Calculated properties

Calculations on ZrZnSb₂ (space group Amm2, No. 38) with r2SCAN yield an ε2^inter(0.5 eV) of 57, an ε2^inter(0.75 eV) of 30, an ε2^inter(1 eV) of 22, an ε2^inter(1.25 eV) of 16, an ε2^inter(1.5 eV) of 15 and an ε2^inter(2 eV) of 21.
With r2SCAN, we obtain for LaMgNiSi₂ (space group I4̄m2, No. 119) an ε2^inter(3 eV) of 14 and an ε2^inter(5 eV) of 11.
Calculations on CaMnB₄ (space group Cmmm, No. 65) with r2SCAN yield an ε2^inter(3 eV) of 12 and an ε2^inter(5 eV) of 6.8.
With r2SCAN, we obtain for ScZr₂Zn (space group P4mm, No. 99) an ε2^inter(0.5 eV) of 79, an ε2^inter(0.75 eV) of 48, an ε2^inter(1 eV) of 40, an ε2^inter(1.25 eV) of 27, an ε2^inter(1.5 eV) of 24 and an ε2^inter(2 eV) of 19.
Calculations on Ca8PtIn2 (space group C2/m) with r2SCAN yield an ε2^inter(3 eV) of 6.0 and an ε2^inter(5 eV) of 3.8.
With r2SCAN, we obtain for Fe₂Co (space group I4/mmm, No. 139) an ε2^inter(0.5 eV) of 18, an ε2^inter(0.75 eV) of 19, an ε2^inter(1 eV) of 21, an ε2^inter(1.25 eV) of 22, an ε2^inter(1.5 eV) of 19 and an ε2^inter(2 eV) of 17.
Calculations on ordered HfSb₀.₅As₀.₅ (space group P6₃/mmc, No. 194) with r2SCAN yield an ε2^inter(0.5 eV) of 54, an ε2^inter(0.75 eV) of 41, an ε2^inter(1 eV) of 34, an ε2^inter(1.25 eV) of 28, an ε2^inter(1.5 eV) of 22 and an ε2^inter(2 eV) of 16.
With r2SCAN, we obtain for SrLa2Rh2 (space group C2/m) an ε2^inter(3 eV) of 13 and an ε2^inter(5 eV) of 5.6.
Calculations on B2 HfRu with r2SCAN yield an ε2^inter(3 eV) of 17 and an ε2^inter(5 eV) of 14.
Calculations on SnGeSe3 (space group P-31m) with r²SCAN+rVV10 yield an ε2^inter(3 eV) of 10 and an ε2^inter(5 eV) of 12.
With r2SCAN, we obtain for LaPd₂B₂C (space group I4/mmm, No. 139) an ε2^inter(0.5 eV) of 28, an ε2^inter(0.75 eV) of 19, an ε2^inter(1 eV) of 8.1, an ε2^inter(1.25 eV) of 5.7, an ε2^inter(1.5 eV) of 5.8 and an ε2^inter(2 eV) of 12.
With r²SCAN+rVV10, we obtain for Cu₂GaSnTe₄ (space group I4̄2m, No. 121) an ε2^inter(3 eV) of 11 and an ε2^inter(5 eV) of 7.8.
With r2SCAN, we obtain for YbBe₂H₆ (space group P1̄, No. 2) an ε2^inter(3 eV) of 1.0 and an ε2^inter(5 eV) of 2.1.
Calculations on SeBr₂Cl₃F₆ (space group C2/m, No. 12) with r²SCAN+rVV10 yield an ε2^inter(0.5 eV) of 0.00, an ε2^inter(0.75 eV) of 0.00, an ε2^inter(1 eV) of 0.04, an ε2^inter(1.25 eV) of 3.3, an ε2^inter(1.5 eV) of 10 and an ε2^inter(2 eV) of 2.5.
With r2SCAN, we obtain for Sc₂AsTe (space group R3m, No. 160) an ε2^inter(0.5 eV) of 0.00, an ε2^inter(0.75 eV) of 0.38, an ε2^inter(1 eV) of 5.6, an ε2^inter(1.25 eV) of 10, an ε2^inter(1.5 eV) of 12 and an ε2^inter(2 eV) of 12.
Calculations on Mg₄ZnGa (space group R3̄m, No. 166) with r2SCAN yield an ε2^inter(3 eV) of 11 and an ε2^inter(5 eV) of 2.4.
With r²SCAN+rVV10, we obtain for ordered La₂Ge₀.₅Si₀.₅Se (space group Imma, No. 74) an ε2^inter(3 eV) of 7.9 and an ε2^inter(5 eV) of 7.6.
With r2SCAN, we obtain for CaRhIrGa₂ (space group I4̄m2, No. 119) an ε2^inter(3 eV) of 11 and an ε2^inter(5 eV) of 6.0.
Calculations on Y₂Pd₃AgSi₄ (space group P4̄m2, No. 115) with r2SCAN yield an ε2^inter(0.5 eV) of 31, an ε2^inter(0.75 eV) of 30, an ε2^inter(1 eV) of 24, an ε2^inter(1.25 eV) of 24, an ε2^inter(1.5 eV) of 16 and an ε2^inter(2 eV) of 13.
With r2SCAN, we obtain for Ba₂NiIrIn₄ (space group Amm2, No. 38) an ε2^inter(0.5 eV) of 61, an ε2^inter(0.75 eV) of 44, an ε2^inter(1 eV) of 31, an ε2^inter(1.25 eV) of 25, an ε2^inter(1.5 eV) of 21 and an ε2^inter(2 eV) of 12.
Calculations on Mg₃Ni₂PdIn₃ (space group P6̄2m, No. 189) with r2SCAN yield an ε2^inter(3 eV) of 18 and an ε2^inter(5 eV) of 4.8.
With r2SCAN, we obtain for ZrPt₆Zn (space group P4/mmm, No. 123) an ε2^inter(0.5 eV) of 20, an ε2^inter(0.75 eV) of 29, an ε2^inter(1 eV) of 31, an ε2^inter(1.25 eV) of 37, an ε2^inter(1.5 eV) of 33 and an ε2^inter(2 eV) of 31.
With r2SCAN, we obtain for Mg₅ZnSn (space group P4/mmm, No. 123) an ε2^inter(3 eV) of 12 and an ε2^inter(5 eV) of 1.8.
With r2SCAN, we obtain for gamma-Ga an ε2^inter(3 eV) of 11 and an ε2^inter(5 eV) of 2.2.